IrLaLu5Se2 (#38) by r²SCAN → ΔH_f -0.94 eV atom⁻¹
Al2Co4FeW (#166) by MACE-MPA-0 (machine-learned potential) → ΔH_f -0.26 eV atom⁻¹
AlCuGa4Te8 (#111) by GGA-PBEsol → ΔH_f -0.28 eV atom⁻¹
Ca2Co3P (#166) by HSE (remark: doubtful: it includes the strain energy of another functional's geometry) → ΔH_f -0.09 eV atom⁻¹
Ag4Au2Sn3 (#2) by OFR2 (remark: doubtful: it includes the strain energy of another functional's geometry) → ΔH_f -0.01 eV atom⁻¹
Bi2O6ScTi (#146) by GGA-PBEsol → ΔH_f -2.25 eV atom⁻¹
Ni7Sn (#187) by LDA → ΔH_f -0.05 eV atom⁻¹
CaCu5-type Co5Y by GGA-PBEsol → ΔH_f -0.09 eV atom⁻¹
Ge7S5Se2 (#166) by HSE (remark: doubtful: it includes the strain energy of another functional's geometry) → ΔH_f -0.11 eV atom⁻¹
HI (Pnma) by r2SCAN+D3(BJ) → ΔH_f -0.19 eV atom⁻¹
FeCo7 (P4/mmm) by r²SCAN → ΔH_f -0.04 eV atom⁻¹
Ga5Ti3 (#47) by GGA-PBEsol → ΔH_f -0.49 eV atom⁻¹
AgBiS2 (#166) by PBEsol+D3(BJ) (remark: doubtful: it includes the strain energy of another functional's geometry) → ΔH_f -0.37 eV atom⁻¹; vs lab value: AgBiS2 (phase not stated): formation enthalpy = -118.6 kJ/mol (298 K, EMF)
HgO (#186) by GGA-PBEsol → ΔH_f -0.23 eV atom⁻¹; vs lab value: HgO (Pnma): formation enthalpy = -90.8 kJ/mol, or -0.471 eV/atom (298 K)
Ta3SiC (Cmcm) by LDA (remark: doubtful: it includes the strain energy of another functional's geometry) → ΔH_f -0.66 eV atom⁻¹
CCr4NZn2 (#164) by BLYP (remark: doubtful: it includes the strain energy of another functional's geometry) → ΔH_f -0.12 eV atom⁻¹